Calculated properties

the FeNiB$_{2}$ (010) surface (space group Pmc2$_{1}$) (3.9-Å-thick slab) was studied in GGA-PBEsol (remark: doubtful), where its surface energy per unit area equals 3.07 J/m^2.
Within GGA-PBEsol, substitutional barium on the cesium site in CsRb$_{3}$ (space group Fm-3m) (on 1 of 8 sublattice sites) is found to have an electronic DOS in a window of about ±0.4 eV centered on the Fermi energy of 0.992 states/eV per atom.
The (010) surface of FeTeS (space group Pmn21) (4.9 Å film) was studied in GGA-PBE (remark: doubtful), where its vacuum work function equals 4.99 eV.
Within GGA-PBEsol, Pb$_{2}$LaNbS$_{2}$O$_{4}$ (space group Pmm2) is found to have an atomic volume of 20.7 Å³ per atom.
Within GGA-PBE, the FeB-type HfSi (100) surface (13.7-Å-thick slab) (remark: doubtful: it includes the strain energy of another functional's geometry) is found to have a surface energy per unit area of 2.49 J/m^2.
Within GGA-PBEsol, Al$_{4}$P$_{3}$As (space group Cm) is found to have an atomic volume of 21.1 Å³ per atom.
A substitutional vanadium atom in body-centered cubic Nb (on 1 of 32 sublattice sites) was studied in GGA-PBE, where its unit-cell parameter a equals 3.300 Å, its ⟨d⟩ from the doped site to its 8 NNs equals 2.818 Å and its lattice volume change on a per-atom basis equals -0.740 %.
Within EAM (force field), MgAl$_{2}$ (space group P-3m1) is found to have an atomic volume of 18.5 Å³ per atom.
MgZnO2 (space group P-4m2) was studied in GGA-PBE, where its Hill shear modulus equals 43.89 GPa, its VRH Young's modulus equals 117.6 GPa and its ΔH$_{mix}$ relative to ZnO (F-43m) and MgO (F-43m) equals -13.71 meV per atom.
Within PBE+D3(BJ), SnGeSe4 (space group P-3m1) is found to have an electronic DOS in a window of about ±0.4 eV centered on the Fermi energy of 0.241 states/eV per atom.
Neutral antisite antimony on the tellurium sublattice (site 7 of 7) in GeBiSb$_{3}$Te$_{7}$ (space group P3m1) (relative to the pure elements, supercell of 36 atoms) was studied in rev-vdW-DF2, where its energy of formation equals 0.58 eV.
A nanosheet of AlN was studied in GGA-PBEsol, where its unit-cell parameter a equals 3.115 Å, its mean nearest-neighbour (NN) spacing equals 1.799 Å, its z$_{max}$ − z$_{min}$ of the atomic positions equals 0.000 Å and its mean N–neighbor distance (3 nearest neighbors) equals 1.799 Å.
In5GaSe6 (space group Cm) was studied in LDA (remark: doubtful: the gap is so narrow that the bands may be inverted), where its orientationally averaged effective hole mass (harmonic average) equals 0.090 m0.
Within r²SCAN, a sheet of BN (space group Fmm2) (2 layers) is found to have an ionisation energy of 5.97 eV.
Within GGA-PBEsol, a neutral missing iridium atom in B2 AlIr (supercell size: 32 atoms) (remark: doubtful) is found to have an electronic DOS in a window of about ±0.4 eV centered on the Fermi energy of 0.207 states/eV per atom.
Te substituting for Sb in half-Heusler TiCoSb (space group F-43m) (1 in 8) was studied in TPSS, where its theoretical largest energy gap near the Fermi level equals 1.070 eV and its theoretical energy gap between occupied and unoccupied states equals 0.000 eV.